First-principles data

| Formula | Case | Theory | Remark | Result |
|---|---|---|---|---|
| a-InGaZnO$_4$ with OH (reconstructed), OH → Cl at 3.4 nm⁻² | recoil ejection of Zn from the surface, kick along the outward normal to the Zn atom, which has 3 Zn-O and 1 Zn-Cl bonds to the surface and lies 1.79 Å below the highest atom, 1.16 nm² cell at 0 K, one trajectory after a recoil of 14.59 eV, the departing fragment being the kicked atoms with any ligands that hung on them, less any that have broken away | r2SCAN molecular dynamics | a learned potential made the glass | height gained by the departing fragment at t = 66.41 fs 3.51 Å; height gained by the departing fragment at t = 81.41 fs 4.05 Å; height gained by the departing fragment at t = 96.41 fs 4.53 Å; height gained by the departing fragment at t = 114.41 fs 5.03 Å; height gained by the departing fragment at t = 135.41 fs 5.51 Å; height gained by the departing fragment at t = 165.41 fs 6.01 Å |
| monoclinic HfO$_2$ ($\bar{1}$11) slab, initially bare and then modified by exchanging O for 2 Cl (3.1 per nm²) | recoil ejection of Hf from the surface, kick along the outward normal to the Hf atom, which has 5 Hf-O and 1 Hf-Cl bonds to the surface and lies 2.63 Å below the highest atom, 1.31 nm² cell at 0 K, one trajectory after a recoil of 22.56 eV, the departing fragment being the kicked atoms with any ligands that hung on them, less any that have broken away | r2SCAN molecular dynamics | may be off, as the trajectory didn't conserve energy well | height gained by the departing fragment at t = 109.86 fs 3.54 Å; height gained by the departing fragment at t = 137.34 fs 4.00 Å; height gained by the departing fragment at t = 183.61 fs 4.50 Å; height gained by the departing fragment at t = 259.21 fs 5.00 Å; height gained by the departing fragment at t = 321.28 fs 5.52 Å; height gained by the departing fragment at t = 391.73 fs 6.01 Å |